Calculated properties

second intermediate in the aqueous cleavage of the In-P bond of In(OH)2(H2O)-PH2 (a cluster model of InP) by acetic acid, 3 further explicit waters, etchant at 1 mol/L, a path on which the metal first binds the new group; at this point: with the bond whole and a new group other than water on the metal; ωB97M-V/SMD//B3LYP-D4; bond order (Wiberg) of the In–P linkage to the departing fragment: 0.94; IAO charge on the leaving P: -0.24 e
first reaction intermediate formed when H2SO4 breaks the In-P bond of In(OH)2(H2O)-PH2 (a model cluster for InP) in water, 3 further explicit waters, etchant at 1 mol/L, its parts already together, a path on which the metal first binds the new group; at this point: with the bond whole and no new group other than water on the metal; ωB97M-V/SMD//B3LYP-D4; bond order (Wiberg) of the In–P linkage to the departing fragment: 0.53; IAO atomic charge at the In centre: 1.50 e; IAO charge on the leaving P: 0.23 e